DFT-PBE predicts that a (001) film of MgO (about 8 Å thick, with Ni for the outermost Mg) has a DOS near EF (about ±0.2 eV) of 0.294 states/eV per atom, a spin polarization around the Fermi energy of -51.45 % and a largest local magnetic moment (spin contribution) of 1.359 Bohr magnetons.